DFT results

Formula & Symmetry & System & Theory & Remark & Result \\
\hline
In$_7$GaSe$_8$ & R3m & isolated sheet, 1 monolayer & r²SCAN+D3(BJ) & - & formation energy per atom -0.60 eV atom⁻¹ \\
W3ReS4Se4 & Pmm2 & neutral Se-on-W antisite (site 1 of 3), 24-atom cell, from the pure elements & HSE & doubtful: it includes the strain energy of another functional's geometry & formation energy E$_f$ 6.02 eV \\
BaAuSbSe3 & P21/m & (010) surface, 6.1 Å film & r²SCAN & - & EA 3.64 eV \\
rock-salt strontium polonide & - & - & v2-sregTM & - & theoretical minimum direct band gap 2.077 eV \\
Cu$_4$AlGa$_3$O$_8$ & C2/m & - & GGA-PBEsol & - & formation energy per atom -1.59 eV atom⁻¹ \\
La$_3$NiIn$_5$ & P31m & neutral indium vacancy (9-fold site), 27-atom host supercell & HISS & - & mean density of states in a window of roughly ±0.4 eV centred on E$_F$ 0.362 states/eV per atom \\
Al$_3$GaP$_2$As$_2$ & I4/mmm & - & LDA & - & mean density of states in a window of roughly ±0.4 eV centred on E$_F$ 0.413 states/eV per atom \\
alpha-NiMoO4 & C2/m & Ti substituting for Mo (site 1 of 2), 1 in 4 & HSE & - & energy of substitution 0.90 eV \\
Pt3Al & Pm-3m & Cr substituting for Al, 1 in 8 & OFR2 & - & mean density of states in a window of roughly ±0.4 eV centred on E$_F$ 0.684 states/eV per atom; electron spin polarization in an energy window around E$_F$ 15.03 %; net magnetic moment of the simulation cell (spin only) 2.84 Bohr magnetons; largest single-site spin moment (m$_{max}$) 2.824 Bohr magnetons \\
full-Heusler MnCo$_2$Ge & - & arsenic on the manganese site, dopant: As, 25% & LDA & - & mean density of states in a window of roughly ±0.4 eV centred on E$_F$ 0.692 states/eV per atom; electron spin polarization in an energy window around E$_F$ -14.07 %; net magnetic moment of the simulation cell (spin only) 17.53 Bohr magnetons; largest single-site spin moment (m$_{max}$) 3.041 Bohr magnetons \\
CdZn$_4$SeTe$_4$ & Cm & silver on the cadmium site, 1-in-5 replacement & r²SCAN & - & a-axis lattice constant 7.484 Å; lattice parameter b 21.50 Å; c 4.319 Å; mean dopant–neighbour distance over the 4 closest atoms 2.702 Å; ΔV/V (per-atom volumes) -0.493 % \\
TiRh$_4$Al$_5$ & P4/mmm & - & r²SCAN & - & mean density of states in a window of roughly ±0.4 eV centred on E$_F$ 0.348 states/eV per atom \\
V$_3$Al & Pm$\bar{3}$n & ruthenium on the aluminum site, 1-in-8 replacement & BEEF-vdW & doubtful: it includes the strain energy of another functional's geometry & energy of substitution -0.77 eV \\
Co$_2$MoSi$_3$ & R3m & (11$\bar{2}$0)-oriented surface, 5.7 Å thick layer & GGA-PBEsol & - & average nearest-neighbor distance 2.264 Å; vertical distance between the film's topmost and bottommost nuclei 3.922 Å; shortest interatomic distance 2.232 Å \\
CsRhSe$_2$ & P$\bar{3}$m1 & - & r²SCAN+D3(BJ)-ATM & - & theoretical VBM–CBM gap 1.14 eV \\
La$_4$AgAl & P4/mmm & neutral lanthanum vacancy (next to 1 Ag, 4 Al and 9 La), pure-element reservoirs, 24-atom supercell & BEEF-vdW & doubtful: it includes the strain energy of another functional's geometry & formation energy E$_f$ 1.04 eV \\
Ba2IrO4 & I4/mmm & Al substituting for Ir, 1 in 5 & LDA & doubtful: it includes the strain energy of another functional's geometry & energy of substitution -6.43 eV \\
Ca2Ag & P-62m & (10-10) surface, 21.2 Å film & r²SCAN & - & average nearest-neighbor distance 3.131 Å; vertical distance between the film's topmost and bottommost nuclei 19.84 Å; shortest interatomic distance 2.933 Å \\
YNbN$_2$O & Pmc2$_1$ & (0 1 0)-oriented surface, 6.2 Å thick layer & HSE & - & theoretical VBM–CBM gap 2.47 eV \\
Nb$_2$MoCo & Fm$\bar{3}$m & (1 1 0)-oriented surface, 6.6 Å thick layer & optPBE-vdW & - & net magnetization 0.10 μ_B/atom \\
K$_2$NaFeO$_3$ & Cmme & sulfur on the oxygen site (next to 1 Fe), 1-in-12 replacement & GGA-PBEsol & - & net magnetic moment of the simulation cell (spin only) 0.000 Bohr magnetons; largest single-site spin moment (m$_{max}$) 3.394 Bohr magnetons \\
Mg$_3$RuPd$_2$Sn$_3$ & P$\bar{6}$2m & (10$\bar{1}$0)-oriented surface, 13.1 Å thick layer & HSE & - & mean density of states in a window of roughly ±0.2 eV centred on E$_F$ 0.452 states/eV per atom \\
La2PbSnO6 & R3 & P substituting for O (3-fold site), 1 in 24 & r²SCAN & doubtful & energy of substitution 4.85 eV \\
Ti2VO6 & Pnnm & - & CHGNet 0.3.0 (machine-learned potential) & - & V/N 11.3 Å³ per atom \\
L12 TaCo3 & Pm-3m & Re substituting for Ta, 1 in 8 & TM & - & mean density of states in a window of roughly ±0.4 eV centred on E$_F$ 0.843 states/eV per atom \\
LuTaO4 & C2/m & - & HSE & - & theoretical VBM–CBM gap 5.49 eV \\
Au$_7$Cd$_2$Ga$_2$ & C2/m & - & r²SCAN & - & mean density of states in a window of roughly ±0.4 eV centred on E$_F$ 0.285 states/eV per atom; Γ-point frequency of the computational cell's topmost phonon branch 165.7 cm-1 \\
Au$_3$In$_4$ & C2/m & - & r²SCAN & - & mean density of states in a window of roughly ±0.4 eV centred on E$_F$ 0.353 states/eV per atom \\
Co$_4$PdPt$_4$Ni$_4$ & I4/m & - & r²SCAN & doubtful: it includes the strain energy of another functional's geometry & formation energy per atom -0.08 eV atom⁻¹ \\
LaZnHfAs$_3$ & P2$_1$/m & neutral zinc self-interstitial, 24-atom host supercell & OFR2 & - & mean density of states in a window of roughly ±0.4 eV centred on E$_F$ 0.235 states/eV per atom \\
Ca$_2$PtNi$_3$ & R$\bar{3}$m & neutral nitrogen at an interstitial site, pure-element reservoirs, 24-atom supercell & GGA-PBEsol & - & formation energy E$_f$ -0.64 eV \\
Cu$_2$HfTe$_3$ & C2/m & - & GGA-PBEsol & - & formation energy per atom -0.47 eV atom⁻¹ \\